Simulation summary

amorphous indium gallium oxide with an atomic In:Ga ratio of 1:5, O atom (bonded to 2 In and 2 Ga; 3.15 Å from the defect) at interstitial H (charge -1; as a hydroxyl; nearest metals In at 2.5 Å, Ga at 2.6 Å, Ga at 2.6 Å, In at 3.0 Å and Ga at 3.2 Å); LAK on r²SCAN geometries (remark: such values missed their lab check; a learned potential made the glass; metals trap two of the electrons, and in HSE06 such forms are almost never as stable as charge +1); nuclear quadrupole coupling constant C_Q of ¹⁷O: -4.44 MHz
amorphous In-Ga-Zn oxide (In:Ga:Zn = 2:1:3), O atom (bonded to 2 In, 1 Ga and 1 Zn; to 2 In and 1 Zn without the defect; 3.67 Å from the defect) at interstitial H (charge -1; as H on metal; nearest metals Zn at 1.5 Å, Zn at 1.8 Å, Zn at 1.9 Å, Zn at 2.9 Å and Zn at 3.4 Å); HSE06 on r²SCAN geometries (remark: such values missed their lab check; a learned potential made the glass; usually not the lowest form at this charge; includes a lasting rearrangement of the glass); nuclear quadrupole coupling constant C_Q of ¹⁷O: -1.23 MHz
In-Ga-Zn oxide (amorphous, 5:1:6 metal atomic ratio), O atom (bonded to 1 In and 2 Zn; to 2 In and 2 Zn without the defect; 3.75 Å from the defect) at interstitial H (charge -1; as a hydroxyl; nearest metals Zn at 2.4 Å, Zn at 2.4 Å, In at 2.6 Å, In at 2.7 Å and Ga at 3.1 Å); LAK on r²SCAN geometries (remark: such values missed their lab check; a learned potential made the glass; it may ionize in a larger cell; metals trap two of the electrons, and in HSE06 such forms are almost never as stable as charge +1); nuclear quadrupole coupling constant C_Q of ¹⁷O: 4.13 MHz
amorphous indium gallium oxide with an atomic In:Ga ratio of 1:2, O atom (bonded to 1 In and 2 Ga; 3.50 Å from the defect) at interstitial H (charge +1; as a hydroxyl; nearest metals Ga at 2.3 Å, Ga at 2.4 Å, In at 2.5 Å, Ga at 3.0 Å and In at 3.0 Å); r²SCAN (remark: such values missed their lab check; a learned potential made the glass); nuclear quadrupole coupling constant C_Q of ¹⁷O: 5.31 MHz; asymmetry parameter η of the electric field gradient tensor: 0.12
amorphous gallium zinc oxide with an atomic Ga:Zn ratio of 2:1, O atom (neighbours Ga at 1.85 Å (which has 4 O), Ga at 1.93 Å (3 O), Zn at 2.08 Å (4 O); 3.7 Å from the defect) at an O vacancy holding one H (charge -1; as H on metal; the missing O was bonded to 2 Ga and 1 Zn; nearest metals Ga at 1.8 Å, Ga at 1.9 Å, Ga at 3.1 Å, Ga at 3.1 Å and Zn at 3.3 Å); HSE06 on r²SCAN geometries (remark: such values missed their lab check; a learned potential made the glass; metals trap two of the electrons; the sign means little, as η is near 1); nuclear quadrupole coupling constant C_Q of ¹⁷O: 5.84 MHz; asymmetry parameter η of the electric field gradient tensor: 0.98
amorphous In2O3, O atom (bonded to 4 In; 3.78 Å from the defect) at interstitial H (charge -1; as a hydroxyl; nearest metals In at 2.5 Å, In at 2.6 Å, In at 2.7 Å, In at 2.9 Å and In at 3.0 Å); HSE06 on r²SCAN geometries (remark: such values missed their lab check; a learned potential made the glass; it may ionize in a larger cell; metals trap two of the electrons, and in HSE06 such forms are almost never as stable as charge +1); nuclear quadrupole coupling constant C_Q of ¹⁷O: 2.45 MHz
amorphous indium gallium oxide with an atomic In:Ga ratio of 2:1, O atom (bonded to 3 In and 1 Ga at 2.00 to 2.29 Å), defect-free, melt-quenched sample 6; r²SCAN with semicore states (remark: such values missed their lab check; a learned potential made the glass); nuclear quadrupole coupling constant C_Q of ¹⁷O: 0.96 MHz
amorphous Ga-Zn oxide (Ga:Zn = 5:1), O atom (bonded to 3 Ga; 3.29 Å from the defect) at an O vacancy with one H 3.9 Å away (charge -1; as H on metal; the missing O was bonded to 2 Ga and 2 Zn; the metals nearest to the vacant site are Ga at 1.4 Å, Ga at 1.7 Å, Ga at 2.1 Å, Ga at 3.0 Å and Ga at 3.6 Å); HSE06 on r²SCAN geometries (remark: such values missed their lab check; a learned potential made the glass; metals trap two of the electrons); nuclear quadrupole coupling constant C_Q of ¹⁷O: 5.50 MHz
In-Ga-Zn oxide (amorphous, 1:3:6 metal atomic ratio), O atom (bonded to 2 Ga and 1 Zn; 3.70 Å from the defect) at interstitial H (charge +1; as a hydroxyl; nearest metals Ga at 2.4 Å, Ga at 2.5 Å, Zn at 2.6 Å, Zn at 2.7 Å and Ga at 2.9 Å); r²SCAN (remark: such values missed their lab check; a learned potential made the glass); nuclear quadrupole coupling constant C_Q of ¹⁷O: 5.21 MHz; asymmetry parameter η of the electric field gradient tensor: 0.65
amorphous In-Ga-Zn oxide (In:Ga:Zn = 3:1:1), O atom (bonded to 3 In and 1 Zn; 3.61 Å from the defect) at interstitial H (charge -1; as a hydroxyl; nearest metals Zn at 2.4 Å, In at 2.6 Å, Ga at 2.6 Å, In at 2.7 Å and In at 2.9 Å); LAK on r²SCAN geometries (remark: such values missed their lab check; a learned potential made the glass; metals trap two of the electrons, and in HSE06 such forms are almost never as stable as charge +1; includes a lasting rearrangement of the glass); nuclear quadrupole coupling constant C_Q of ¹⁷O: 1.41 MHz
amorphous indium zinc oxide with an atomic In:Zn ratio of 1:2, O atom (bonded to 1 In and 4 Zn; 1.98 Å from the defect) at interstitial H (charge +1; as a hydroxyl; nearest metals Zn at 2.4 Å, Zn at 2.5 Å, Zn at 2.5 Å, In at 2.6 Å and Zn at 2.6 Å); r²SCAN (remark: such values missed their lab check; a learned potential made the glass; the sign means little, as η is near 1); nuclear quadrupole coupling constant C_Q of ¹⁷O: 1.28 MHz; asymmetry parameter η of the electric field gradient tensor: 0.99
amorphous indium zinc oxide with an atomic In:Zn ratio of 2:1, O atom (bonded to 3 In and 1 Zn at 2.06 to 2.30 Å), defect-free, melt-quenched sample 6; LAK on r²SCAN geometries (remark: such values missed their lab check; a learned potential made the glass); nuclear quadrupole coupling constant C_Q of ¹⁷O: 1.28 MHz
In-Ga-Zn oxide (amorphous, 3:2:1 metal atomic ratio), O atom (bonded to 1 In and 2 Ga; 2.87 Å from the defect) at an O vacancy holding one H (charge -1; as H on metal; the missing O was bonded to 2 In and 2 Ga; nearest metals Ga at 1.6 Å, Ga at 1.7 Å, In at 2.5 Å, In at 2.9 Å and In at 3.5 Å); r²SCAN (remark: such values missed their lab check; a learned potential made the glass; metals trap two of the electrons, and in HSE06 such forms are almost never as stable as charge +1; includes a lasting rearrangement of the glass); nuclear quadrupole coupling constant C_Q of ¹⁷O: 4.40 MHz; asymmetry parameter η of the electric field gradient tensor: 0.57
melt-quenched amorphous InGaZnO4 (quench rate 270 K/ps), O atom (bonded to 2 Ga and 1 Zn; 3.62 Å from the defect) at an O vacancy with one H 3.5 Å away (charge -1; as H on metal; the missing O was bonded to 1 In and 3 Zn; the metals nearest to the vacant site are In at 1.6 Å, In at 1.8 Å, Zn at 2.0 Å, Zn at 3.6 Å and In at 3.9 Å); HSE06 on r²SCAN geometries (remark: such values missed their lab check; a learned potential made the glass; metals trap two of the electrons, and in HSE06 such forms are almost never as stable as charge +1; includes a lasting rearrangement of the glass); nuclear quadrupole coupling constant C_Q of ¹⁷O: 3.81 MHz
amorphous gallium zinc oxide with an atomic Ga:Zn ratio of 1:1, O atom (bonded to 2 Ga and 1 Zn; 3.72 Å from the defect) at interstitial H (charge +1; as a hydroxyl; nearest metals Ga at 2.4 Å, Zn at 2.6 Å, Ga at 2.7 Å, Zn at 2.9 Å and Ga at 3.1 Å); HSE06 on r²SCAN geometries (remark: such values missed their lab check; a learned potential made the glass); nuclear quadrupole coupling constant C_Q of ¹⁷O: 5.21 MHz
amorphous In-Ga oxide (In:Ga = 1:1), O atom (bonded to 1 In and 2 Ga; 2.89 Å from the defect) at interstitial H (charge -1; as a hydroxyl; nearest metals Ga at 2.4 Å, Ga at 2.6 Å, Ga at 2.6 Å, In at 2.7 Å and In at 3.4 Å); HSE06 on r²SCAN geometries (remark: such values missed their lab check; a learned potential made the glass; metals trap two of the electrons, and in HSE06 such forms are almost never as stable as charge +1; the sign means little, as η is near 1); nuclear quadrupole coupling constant C_Q of ¹⁷O: 3.29 MHz
In-Ga-Zn oxide (amorphous, 2:3:1 metal atomic ratio), O atom (bonded to 2 In and 1 Ga; 3.62 Å from the defect) at an O vacancy holding two H (charge 0; as two H on metals; the missing O was bonded to 1 In and 2 Ga; nearest metals In at 1.9 Å, Ga at 2.0 Å, Ga at 2.5 Å, Ga at 3.2 Å and Ga at 3.6 Å); LAK on r²SCAN geometries (remark: such values missed their lab check; a learned potential made the glass; includes a lasting rearrangement of the glass); nuclear quadrupole coupling constant C_Q of ¹⁷O: 5.33 MHz
In-Ga-Zn oxide (amorphous, 1:4:1 metal atomic ratio), O atom (bonded to 2 Ga and 1 Zn; to 2 Ga and 2 Zn without the defect; 2.71 Å from the defect) at an O vacancy holding two H (charge 0; as two H on metals; the missing O was bonded to 1 In, 1 Ga and 2 Zn; nearest metals Zn at 1.9 Å, Zn at 2.0 Å, In at 2.2 Å, Ga at 2.3 Å and Ga at 3.6 Å); HSE06 on r²SCAN geometries (remark: such values missed their lab check; a learned potential made the glass; includes a lasting rearrangement of the glass); nuclear quadrupole coupling constant C_Q of ¹⁷O: 5.24 MHz
amorphous In-Ga-Zn oxide (In:Ga:Zn = 1:2:1), O atom (bonded to 1 In and 2 Ga at 1.84 to 2.13 Å), defect-free, quenched sample 8; r²SCAN with semicore states (remark: such values missed their lab check; a learned potential made the glass); nuclear quadrupole coupling constant C_Q of ¹⁷O: 5.64 MHz
In-Ga-Zn oxide (amorphous, 1:1:2 metal atomic ratio), O atom (bonded to 1 In, 1 Ga and 2 Zn; 2.74 Å from the defect) at an O vacancy holding two H (charge 0; as two H on metals; the missing O was bonded to 2 In and 2 Zn; nearest metals Zn at 1.8 Å, In at 2.2 Å, In at 2.4 Å, Zn at 2.6 Å and Ga at 3.3 Å); HSE06 on r²SCAN geometries (remark: such values missed their lab check; a learned potential made the glass); nuclear quadrupole coupling constant C_Q of ¹⁷O: -1.45 MHz
amorphous gallium zinc oxide with an atomic Ga:Zn ratio of 1:2, O atom (bonded to 4 Zn; 3.19 Å from the defect) at interstitial H (charge -1; as a hydroxyl; nearest metals Ga at 2.4 Å, Zn at 2.5 Å, Zn at 2.5 Å, Zn at 2.7 Å and Zn at 2.7 Å); LAK on r²SCAN geometries (remark: such values missed their lab check; a learned potential made the glass; metals trap two of the electrons, and in HSE06 such forms are almost never as stable as charge +1; includes a lasting rearrangement of the glass); nuclear quadrupole coupling constant C_Q of ¹⁷O: 2.98 MHz
In-Ga-Zn oxide (amorphous, 1:1:4 metal atomic ratio), O atom (bonded to 1 In, 1 Ga and 2 Zn; 3.47 Å from the defect) at an O vacancy with one H 4.2 Å away (charge -1; as H on metal; the missing O was bonded to 4 Zn; the metals nearest to the vacant site are Zn at 1.5 Å, Zn at 1.7 Å, In at 2.1 Å, Zn at 2.7 Å and Zn at 3.3 Å); r²SCAN (remark: such values missed their lab check; a learned potential made the glass; it may ionize in a larger cell; metals trap two of the electrons, and in HSE06 such forms are almost never as stable as charge +1); nuclear quadrupole coupling constant C_Q of ¹⁷O: 2.48 MHz; asymmetry parameter η of the electric field gradient tensor: 0.27
amorphous indium zinc oxide with an atomic In:Zn ratio of 1:3, O atom (bonded to 1 In and 3 Zn at 1.91 to 2.13 Å), defect-free, melt-quenched sample 6; r²SCAN with semicore states (remark: such values missed their lab check; a learned potential made the glass); nuclear quadrupole coupling constant C_Q of ¹⁷O: 1.73 MHz
amorphous In-Ga-Zn oxide (In:Ga:Zn = 4:2:3), O atom (bonded to 1 Ga and 2 Zn; 2.89 Å from the defect) at an O vacancy (charge 0; the missing O was bonded to 2 In and 1 Zn; nearest metals In at 1.8 Å, Zn at 2.0 Å, In at 2.1 Å, In at 3.5 Å and Ga at 3.5 Å); r²SCAN (remark: such values missed their lab check; a learned potential made the glass; the sign means little, as η is near 1); nuclear quadrupole coupling constant C_Q of ¹⁷O: 3.89 MHz; asymmetry parameter η of the electric field gradient tensor: 0.91